Calculated properties

crystal & system & method & remark & result \\
\hline
amorphous phase of In-Ga-Zn-O with 1:3:6 cation stoichiometry & In atom (neighbours O at 2.06, 2.10, 2.11, 2.27 and 2.27 Å; nearest metal Zn at 3.03 Å; 2.48 Å from the defect) at an O vacancy (charge +1; the missing O was bonded to 3 In and 1 Zn; nearest metals In at 2.3 Å, Zn at 2.5 Å, In at 2.5 Å, In at 2.6 Å and In at 3.0 Å) & DFT (r2SCAN) & a learned potential made the glass; it may ionize in a larger cell; this form is never the stable one in HSE06 & l = 0 component of the spin population in the atom's PAW augmentation sphere 0.004 electrons; p-projected spin density integrated over the atomic PAW sphere 0.000 electrons; net spin of d character in the atom's projector augmented-wave sphere 0.000 electrons \\
amorphous InGaZnO4 of low density (5.24 g/cm³) & Ga atom (neighbours O at 1.82, 1.82 and 1.87 Å; nearest metal Ga at 2.77 Å; 1.57 Å from the defect) with the most spin in its sphere at an O vacancy (charge +1; the missing O was bonded to 2 Ga and 1 Zn; nearest metals Ga at 1.6 Å, Ga at 1.8 Å, Zn at 2.0 Å, Zn at 3.1 Å and Ga at 3.7 Å) & DFT (r2SCAN) & a learned potential made the glass; this form is never the stable one in HSE06 & l = 0 component of the spin population in the atom's PAW augmentation sphere 0.046 electrons; p-projected spin density integrated over the atomic PAW sphere 0.087 electrons; net spin of d character in the atom's projector augmented-wave sphere 0.018 electrons \\
amorphous phase of In-Ga-Zn-O with 2:3:1 cation stoichiometry & Ga atom (neighbours O at 1.81, 1.86, 1.86 and 1.88 Å; nearest metal In at 3.02 Å; 4.84 Å from the defect) at an O vacancy holding two H (charge +1; as H2; the missing O was bonded to 1 In, 2 Ga and 1 Zn; nearest metals Ga at 2.1 Å, Ga at 2.3 Å, In at 2.4 Å, Zn at 2.8 Å and Ga at 3.4 Å) & HSE06 on r²SCAN geometries & a learned potential made the glass; this form is never the stable one in HSE06 & l = 0 component of the spin population in the atom's PAW augmentation sphere 0.004 electrons; p-projected spin density integrated over the atomic PAW sphere 0.005 electrons; net spin of d character in the atom's projector augmented-wave sphere 0.001 electrons \\
Ga-Zn-O in the amorphous phase (Ga:Zn at. ratio 1:1) & Ga atom (neighbours O at 1.79, 1.83 and 1.86 Å; nearest metal Zn at 2.78 Å; 1.91 Å from the defect) with the most spin in its sphere at an O vacancy (charge +1; the missing O was bonded to 1 Ga and 2 Zn; nearest metals Zn at 1.7 Å, Ga at 1.9 Å, Zn at 2.1 Å, Ga at 3.1 Å and Ga at 3.4 Å) & LAK on r²SCAN geometries & a learned potential made the glass; this form is never the stable one in HSE06 & l = 0 component of the spin population in the atom's PAW augmentation sphere 0.058 electrons; p-projected spin density integrated over the atomic PAW sphere 0.092 electrons; net spin of d character in the atom's projector augmented-wave sphere 0.012 electrons \\
amorphous In-Ga-Zn oxide (In:Ga:Zn = 1:1:2) & Zn atom (neighbours O at 1.94, 1.95 and 1.99 Å; nearest metal Ga at 2.94 Å; 1.75 Å from the defect) with the most spin in its sphere at an O vacancy (charge +1; the missing O was bonded to 1 In and 2 Zn; nearest metals Zn at 1.7 Å, Zn at 2.2 Å, In at 2.2 Å, Zn at 2.8 Å and In at 3.2 Å) & DFT (r2SCAN) & a learned potential made the glass; it may ionize in a larger cell; this form is never the stable one in HSE06 & l = 0 component of the spin population in the atom's PAW augmentation sphere 0.062 electrons; p-projected spin density integrated over the atomic PAW sphere 0.046 electrons; net spin of d character in the atom's projector augmented-wave sphere 0.001 electrons \\
amorphous phase of In-Ga-Zn-O with 1:2:1 cation stoichiometry & O atom (neighbours Ga at 1.87 Å (which has 4 O), Ga at 2.03 Å (6 O), Zn at 2.11 Å (4 O), In at 2.28 Å (4 O); 4.24 Å from the defect) at an O vacancy holding one H (charge 0; as H on metal; the missing O was bonded to 1 In and 2 Ga; nearest metals Ga at 1.9 Å, In at 2.6 Å, Ga at 2.7 Å, In at 3.0 Å and In at 3.6 Å) & DFT (r2SCAN) & a learned potential made the glass; this form is never the stable one in HSE06 & l = 0 component of the spin population in the atom's PAW augmentation sphere 0.007 electrons; p-projected spin density integrated over the atomic PAW sphere 0.063 electrons \\
In-Zn-O in the amorphous phase (In:Zn at. ratio 1:3) & Zn atom (neighbours O at 1.89, 1.99, 2.06 and 2.09 Å; nearest metal In at 2.99 Å; 3.25 Å from the defect) at an O vacancy holding two H (charge +1; as two H on metals; the missing O was bonded to 2 In and 2 Zn; nearest metals Zn at 1.8 Å, Zn at 2.4 Å, In at 2.5 Å, In at 2.6 Å and Zn at 2.7 Å) & DFT (r2SCAN) & a learned potential made the glass; the structure isn't a minimum in HSE06; this form is never the stable one in HSE06 & l = 0 component of the spin population in the atom's PAW augmentation sphere -0.001 electrons; p-projected spin density integrated over the atomic PAW sphere -0.002 electrons; net spin of d character in the atom's projector augmented-wave sphere 0.004 electrons \\
Ga-Zn-O in the amorphous phase (Ga:Zn at. ratio 5:1) & Zn atom (neighbours O at 1.94, 1.98, 2.10, 2.10 and 2.36 Å; nearest metal Ga at 2.81 Å; 7.09 Å from the defect) at an O vacancy holding one H (charge 0; as H on metal; the missing O was bonded to 3 Ga; nearest metals Ga at 1.7 Å, Ga at 1.8 Å, Ga at 2.4 Å, Ga at 3.4 Å and Ga at 3.7 Å) & DFT (r2SCAN) & a learned potential made the glass; this form is never the stable one in HSE06 & l = 0 component of the spin population in the atom's PAW augmentation sphere 0.002 electrons; p-projected spin density integrated over the atomic PAW sphere 0.002 electrons; net spin of d character in the atom's projector augmented-wave sphere 0.004 electrons \\
Ga-Zn-O in the amorphous phase (Ga:Zn at. ratio 2:1) & O atom (neighbours Zn at 1.93 Å (which has 4 O), Ga at 1.96 Å (4 O), Zn at 2.04 Å (4 O), Zn at 2.19 Å (5 O); 3.26 Å from the defect) at an O vacancy (charge +1; the missing O was bonded to 1 Ga and 2 Zn; nearest metals Zn at 1.5 Å, Ga at 2.0 Å, Zn at 2.8 Å, Ga at 3.0 Å and Zn at 3.1 Å) & DFT (r2SCAN) & a learned potential made the glass; this form is never the stable one in HSE06 & l = 0 component of the spin population in the atom's PAW augmentation sphere 0.004 electrons; p-projected spin density integrated over the atomic PAW sphere 0.057 electrons \\
amorphous phase of In-Ga-Zn-O with 1:1:4 cation stoichiometry & O atom (neighbours Zn at 1.91 Å (which has 4 O), Zn at 1.94 Å (4 O), Zn at 1.95 Å (3 O), Zn at 2.09 Å (4 O); 3.51 Å from the defect) at an O vacancy (charge +1; the missing O was bonded to 4 Zn; nearest metals Zn at 1.9 Å, Zn at 2.1 Å, Zn at 2.3 Å, Zn at 3.1 Å and In at 3.5 Å) & HSE06 on r²SCAN geometries & a learned potential made the glass; this form is never the stable one in HSE06 & l = 0 component of the spin population in the atom's PAW augmentation sphere 0.004 electrons; p-projected spin density integrated over the atomic PAW sphere 0.036 electrons \\
non-crystalline Ga$_{2}$O$_{3}$ & Ga atom (neighbours O at 1.85, 1.87 and 1.87 Å; nearest metal Ga at 2.66 Å; 1.19 Å from the defect) with the most spin in its sphere at an O vacancy holding one H (charge 0; as H on metal; the missing O was bonded to 3 Ga; nearest metals Ga at 1.2 Å, Ga at 1.8 Å, Ga at 2.5 Å, Ga at 3.1 Å and Ga at 3.2 Å) & DFT (r2SCAN) & a learned potential made the glass; this form is never the stable one in HSE06 & l = 0 component of the spin population in the atom's PAW augmentation sphere 0.118 electrons; p-projected spin density integrated over the atomic PAW sphere 0.125 electrons; net spin of d character in the atom's projector augmented-wave sphere 0.009 electrons \\
amorphous phase of In-Ga-Zn-O with 1:3:2 cation stoichiometry & O atom (neighbours Ga at 1.87 Å (which has 4 O), Zn at 2.01 Å (5 O), In at 2.14 Å (4 O); 5.27 Å from the defect) at an O vacancy holding one H (charge 0; as H on metal; the missing O was bonded to 2 Ga and 1 Zn; nearest metals Ga at 1.9 Å, Zn at 1.9 Å, Ga at 2.5 Å, Ga at 3.2 Å and In at 3.4 Å) & DFT (r2SCAN) & a learned potential made the glass; this form is never the stable one in HSE06 & l = 0 component of the spin population in the atom's PAW augmentation sphere 0.012 electrons; p-projected spin density integrated over the atomic PAW sphere 0.091 electrons \\
amorphous phase of In-Ga-Zn-O with 4:2:3 cation stoichiometry & In atom (neighbours O at 2.10, 2.12, 2.19, 2.22 and 2.26 Å; H at 2.01 Å; nearest metal Zn at 3.03 Å; 2.01 Å from the defect) at interstitial H (charge 0; as H on metal; nearest metals In at 2.0 Å, In at 2.2 Å, Ga at 2.3 Å, In at 2.5 Å and In at 3.3 Å) & HSE06 on r²SCAN geometries & a learned potential made the glass; this form is never the stable one in HSE06 & l = 0 component of the spin population in the atom's PAW augmentation sphere 0.000 electrons; p-projected spin density integrated over the atomic PAW sphere 0.016 electrons; net spin of d character in the atom's projector augmented-wave sphere 0.016 electrons \\
amorphous In-Zn oxide (In:Zn = 2:1) & H atom (neighbours Zn at 1.72 Å (which has 4 O), In at 2.30 Å (6 O); nearest O at 2.40 and 2.52 Å) with the most spin in its sphere at interstitial H (charge 0; as H on metal; nearest metals Zn at 1.7 Å, In at 2.3 Å, Zn at 2.4 Å, Zn at 2.6 Å and In at 3.2 Å) & LAK on r²SCAN geometries & a learned potential made the glass; the structure isn't a minimum in HSE06; this form is never the stable one in HSE06 & l = 0 component of the spin population in the atom's PAW augmentation sphere 0.203 electrons \\
amorphous phase of In-Ga-Zn-O with 3:1:2 cation stoichiometry & O atom (neighbours Ga at 1.84 Å (which has 4 O), Zn at 2.04 Å (5 O), In at 2.15 Å (6 O), In at 2.39 Å (5 O); 2.96 Å from the defect) at an O vacancy (charge +1; the missing O was bonded to 3 In; nearest metals In at 2.0 Å, In at 2.0 Å, In at 2.2 Å, Ga at 3.5 Å and Zn at 3.7 Å) & LAK on r²SCAN geometries & a learned potential made the glass; this form is never the stable one in HSE06 & l = 0 component of the spin population in the atom's PAW augmentation sphere 0.005 electrons; p-projected spin density integrated over the atomic PAW sphere 0.043 electrons \\
In-Ga-O in the amorphous phase (In:Ga at. ratio 3:1) & Ga atom (neighbours O at 1.81, 1.88 and 1.89 Å; nearest metal Ga at 3.29 Å; 1.84 Å from the defect) with the most spin in its sphere at an O vacancy (charge +1; the missing O was bonded to 2 In and 2 Ga; nearest metals Ga at 1.8 Å, Ga at 2.2 Å, In at 2.5 Å, In at 2.6 Å and In at 3.6 Å) & HSE06 on r²SCAN geometries & a learned potential made the glass; it may ionize in a larger cell; this form is never the stable one in HSE06 & l = 0 component of the spin population in the atom's PAW augmentation sphere 0.121 electrons; p-projected spin density integrated over the atomic PAW sphere 0.111 electrons; net spin of d character in the atom's projector augmented-wave sphere 0.007 electrons \\